compound, case, method, remark, result
"aqueous GeH₂F-SiH₃ + HF reaction (Ge–Si cleavage, SiGe cluster model)", "direct mechanism with no adduct intermediate, 3 additional explicit waters, etchant concentration 1 mol/L", ωB97M-V/C-PCM//B3LYP-D4, this method missed its lab check; the change with temperature is unreliable; ωB97M-V's barriers for Ge and SiGe are far above those from measured etch rates, log10(k_Eyring/s⁻¹) per bond at 80 °C with 1 mol/L etchant -14.2
the aqueous cleavage of the Ge-O bond of Ge(SiH3)3-OH (a cluster model of SiGe) by OH⁻, "3 further explicit waters, etchant at 1 mol/L, associative path", r²SCAN-D4/SMD//B3LYP-D4, this method missed its lab check; the change with temperature is unreliable, log10(k_Eyring/s⁻¹) per bond at 80 °C with 1 mol/L etchant 7.5
aqueous cleavage of the Ge-O bond of Ge(GeH3)3-OGeH3 (a cluster model of germanium's native oxide) by F⁻, "microsolvated by 3 extra waters, 1 mol/L etchant, associative route", r²SCAN-D4/SMD//B3LYP-D4, "this method missed its lab check; the change with temperature is unreliable; rough, as its top isn't a saddle", log10(k_Eyring/s⁻¹) per bond at 80 °C with 1 mol/L etchant -0.3
the aqueous cleavage of the Si-O bond of SiF3-OSn(OH)3 (a cluster model of a silicate of Sn) by OH⁻, "3 further explicit waters, etchant at 1 mol/L, associative path", PBE0-D3(BJ)/SMD//B3LYP-D4, "this method missed its lab check; the change with temperature is unreliable; the metal has fewer neighbors than in many solids, so may react far more easily than its film; the metal may hold too few waters; forms with a further bridge, which can be much lower, were left out", log10(k_Eyring/s⁻¹) per bond at 80 °C with 1 mol/L etchant 8.1
"aqueous AlCl₂(H₂O)-PH₂ + HBr reaction (Al–P cleavage, AlP cluster model)", "1 M pre-complexed etchant, +3 explicit H2O, new metal-ligand bond forms first", LC-ωPBE-D3(BJ)/SMD//B3LYP-D4, "this method missed its lab check; the change with temperature is unreliable; the metal has fewer neighbors than in many solids, so may react far more easily than its film; the metal may hold too few waters; ωB97M-V's barriers on metals are below measured ones", "log₁₀(k_TST/s⁻¹) per bond (80 °C, [preassociated etchant] = 1 M) 6.2"
Si–Si bond oxidation by ClO⁻ in water at a SiH(OH)-Si edge site of the H-capped Si10 cage cluster modeling Si(100), "3 extra explicit H2O, [etchant] = 1 M, multistep oxidation pathway", r²SCAN-D4/SMD//B3LYP-D4, "this method missed its lab check; the change with temperature is unreliable; only the oxidant's O transfer was searched, and its Cl transfer may be much faster", log10(k_Eyring/s⁻¹) per bond at 80 °C with 1 mol/L etchant 6.0
aqueous oxidation of the Si-H bond of SiH(GeH₃)₂-H (a SiGe cluster model) by peracetic acid with HF, "3 extra explicit H2O, preassociated etchant at 1 mol/L, concerted oxidation", LC-ωPBE-D3(BJ)/SMD//B3LYP-D4, this method missed its lab check; the change with temperature is unreliable, "log₁₀(k_TST/s⁻¹) per bond (80 °C, [preassociated etchant] = 1 M) -12.0"
"aqueous Si(OH)₃-OSi(OH)₃ + H₃PO₄ reaction (Si–O cleavage, SiO₂ cluster model)", "1 additional explicit water molecule(s), etchant 1 mol/L, associative pathway", ωB97M-V/C-PCM//B3LYP-D4, this method missed its lab check; the change with temperature is unreliable, log10(k_Eyring/s⁻¹) per bond at 80 °C with 1 mol/L etchant 0.7; log10(k_Eyring/s⁻¹) per bond at 160 °C with 1 mol/L etchant 0.9
oxidative attack of H₂O₂ on the Ge–Ge bond of the SiGe model cluster Ge(SiH₃)₂(OH)-GeH₃ in aqueous solution, "one-step oxidation, [etchant] = 1 M, 3 extra explicit H2O", ωB97M-V/SMD//B3LYP-D4, this method missed its lab check; ωB97M-V's barriers for Ge and SiGe are far above those from measured etch rates, log10(k_Eyring/s⁻¹) per bond at 25 °C with 1 mol/L etchant -13.3; log_10 of the per-bond second-order Eyring rate constant (M⁻¹ s⁻¹) at 25 °C in the dilute limit -13.3
aqueous cleavage of the Ge-Ge bond of Ge(OGeH3)2(GeH3)-GeH3 (a cluster model of germanium under its native oxide) by HF, "microsolvated by 3 extra waters, 1 mol/L etchant, associative route", LC-ωPBE-D3(BJ)/SMD//B3LYP-D4, "this method missed its lab check; the change with temperature is unreliable; rough, as its top isn't a saddle; ωB97M-V's barriers for Ge and SiGe are far above those from measured etch rates", log10(k_Eyring/s⁻¹) per bond at 80 °C with 1 mol/L etchant -10.0
In-P hydrolysis step in acidic wet etching of InP (modeled by the InCl₂(H₂O)-PH₂ cluster) with aqueous H₃O⁺, "hydrolysis reaction, 3 additional explicit waters, etchant concentration 1 mol/L", r²SCAN-D4/SMD//B3LYP-D4, "this method missed its lab check; the change with temperature is unreliable; the metal has fewer neighbors than in many solids, so may react far more easily than its film; the metal may hold too few waters; ωB97M-V's barriers on metals are below measured ones", log10(k_Eyring/s⁻¹) per bond at 80 °C with 1 mol/L etchant 3.6; log10(k_Eyring/s⁻¹) per bond at 160 °C with 1 mol/L etchant 3.5
Si–N bond cleavage by F⁻ in the silicon nitride cluster model Si(OH)₃-NHSi(NH₂)₃ in aqueous solution, "microsolvated by 3 extra waters, 1 mol/L etchant, associative route", r²SCAN-D4/SMD//B3LYP-D4, this method missed its lab check; the change with temperature is unreliable; ωB97M-V's Si-N barriers are far below those from measured etch rates, log10(k_Eyring/s⁻¹) per bond at 80 °C with 1 mol/L etchant 2.3
aqueous oxidation of the Si-Si bond of SiH(OH)₂-SiH₃ (a silicon cluster model) by peracetic acid with HF, "1 mol dm⁻³ preassociated etchant, 3 further water molecules treated explicitly, oxidation in more than one elementary step", PBE0-D3(BJ)/SMD//B3LYP-D4, this method missed its lab check; the change with temperature is unreliable, "log₁₀(k_TST/s⁻¹) per bond (80 °C, [preassociated etchant] = 1 M) 2.5"
"reaction in which HF₂⁻ cleaves the Ti–N bond of Ti(OH)₃-NH₂, a model fragment of an oxidised titanium nitride surface, in an aqueous medium", "plus 3 explicit H2O, etchant conc. 1 M, route beginning with attachment of the incoming group to the metal", ωB97M-V/C-PCM//B3LYP-D4, "this method missed its lab check; the change with temperature is unreliable; the metal has fewer neighbors than in many solids, so may react far more easily than its film; the metal may hold too few waters; ωB97M-V's barriers on metals are below measured ones", log10(k_Eyring/s⁻¹) per bond at 80 °C with 1 mol/L etchant 9.6
silicon nitride wet-etch step in which aqueous HF with HCl breaks the Si-N bond of the model cluster Si(NHSiH₃)(NH₂)₂-NH₂, "associative mechanism, 3 additional explicit waters, preformed etchant complex at 1 mol/L", PBE0-D3(BJ)/SMD//B3LYP-D4, this method missed its lab check; the change with temperature is unreliable; ωB97M-V's Si-N barriers are far below those from measured etch rates, "log₁₀(k_TST/s⁻¹) per bond (80 °C, [preassociated etchant] = 1 M) 8.1"
the aqueous cleavage of the Ge-H bond of GeH(SiH3)2-H (a cluster model of SiGe) by HF with H3O⁺, "3 further explicit waters, etchant at 1 mol/L, its parts already together, direct path with no adduct", LC-ωPBE-D3(BJ)/SMD//B3LYP-D4, this method missed its lab check; the change with temperature is unreliable; ωB97M-V's barriers for Ge and SiGe are far above those from measured etch rates, "log₁₀(k_TST/s⁻¹) per bond (80 °C, [preassociated etchant] = 1 M) -9.5"
wet-etch step in which aqueous F⁻ breaks the Zr-O bond of the ZrO₂ cluster model Zr(OH)₃-OZr(OH)₃, "plus 6 explicit H2O, etchant conc. 1 M, route beginning with attachment of the incoming group to the metal", r²SCAN-D4/SMD//B3LYP-D4, "this method missed its lab check; the change with temperature is unreliable; the metal has fewer neighbors than in many solids, so may react far more easily than its film; the metal may hold too few waters; ωB97M-V's barriers on metals are below measured ones; forms with a further bridge, which can be much lower, were left out", log10(k_Eyring/s⁻¹) per bond at 80 °C with 1 mol/L etchant 5.6
the aqueous cleavage of the Si-C bond of Si(OH)3-CH3 (a cluster model of a low-k organosilicate) by acid hydrolysis with H3O⁺, "4 further explicit waters, etchant at 1 mol/L, dissociative path", r²SCAN-D4/SMD//B3LYP-D4, "this method missed its lab check; the change with temperature is unreliable; a structure keeps a stray imaginary mode; probably too high, as the hydronium must stay beside the bond", log10(k_Eyring/s⁻¹) per bond at 80 °C with 1 mol/L etchant -10.9; log10(k_Eyring/s⁻¹) per bond at 160 °C with 1 mol/L etchant -8.1
"aqueous InCl₂(H₂O)-OIn(OH)₂(H₂O) + H₃PO₄ reaction (In–O cleavage, In₂O₃ cluster model)", "plus 3 explicit H2O, etchant conc. 1 M, route beginning with attachment of the incoming group to the metal", PBE0-D3(BJ)/SMD//B3LYP-D4, "this method missed its lab check; the change with temperature is unreliable; the metal has fewer neighbors than in many solids, so may react far more easily than its film; the metal may hold too few waters; ωB97M-V's barriers on metals are below measured ones; forms with a further bridge, which can be much lower, were left out", log10(k_Eyring/s⁻¹) per bond at 80 °C with 1 mol/L etchant 9.2; log10(k_Eyring/s⁻¹) per bond at 160 °C with 1 mol/L etchant 9.8
Si-O bond-breaking step in wet etching of Hf silicate by aqueous OH⁻ (cluster model SiF₃-OHf(OH)₃), "microsolvated by 3 extra waters, 1 mol/L etchant, associative route", LC-ωPBE-D3(BJ)/SMD//B3LYP-D4, "this method missed its lab check; the change with temperature is unreliable; the metal has fewer neighbors than in many solids, so may react far more easily than its film; the metal may hold too few waters; forms with a further bridge, which can be much lower, were left out", log10(k_Eyring/s⁻¹) per bond at 80 °C with 1 mol/L etchant 6.0
"reaction in which OH⁻ cleaves the Sn–N bond of SnF₃-NHSn(OH)₃, a model fragment of an oxidised tin nitride surface, in an aqueous medium", "hydrolysis reaction, 3 additional explicit waters, etchant concentration 1 mol/L", LC-ωPBE-D3(BJ)/SMD//B3LYP-D4, "this method missed its lab check; the change with temperature is unreliable; rough, as its top isn't a saddle; the metal has fewer neighbors than in many solids, so may react far more easily than its film; the metal may hold too few waters; ωB97M-V's barriers on metals are below measured ones; forms with a further bridge, which can be much lower, were left out", log10(k_Eyring/s⁻¹) per bond at 80 °C with 1 mol/L etchant -1.4
"the aqueous cleavage of the Si-O bond of Si(OH)-O at a corner of the cube Si8O12, whose other corners bear H (a cluster model of SiO2) by HF2⁻", "3 further explicit waters, etchant at 1 mol/L, associative path", LC-ωPBE-D3(BJ)/SMD//B3LYP-D4, this method missed its lab check; the change with temperature is unreliable, log10(k_Eyring/s⁻¹) per bond at 80 °C with 1 mol/L etchant 2.4
the aqueous cleavage of the Si-O bond of Si(CH3)2-O in the ring Si(CH3)2O(SiH2O) (a cluster model of a low-k organosilicate) by HF2⁻, "3 further explicit waters, etchant at 1 mol/L, associative path", r²SCAN-D4/SMD//B3LYP-D4, this method missed its lab check; the change with temperature is unreliable, log10(k_Eyring/s⁻¹) per bond at 80 °C with 1 mol/L etchant 7.0
"aqueous GeH₂(SiH₃)-SiH₃ + HF₂⁻ reaction (Ge–Si cleavage, SiGe cluster model)", "no further explicit solvent waters, etchant at 1 M, direct pathway, no adduct", r²SCAN-D4/SMD//B3LYP-D4, this method missed its lab check; the change with temperature is unreliable; with so few waters the barrier may be far off; ωB97M-V's barriers for Ge and SiGe are far above those from measured etch rates, log10(k_Eyring/s⁻¹) per bond at 80 °C with 1 mol/L etchant -8.4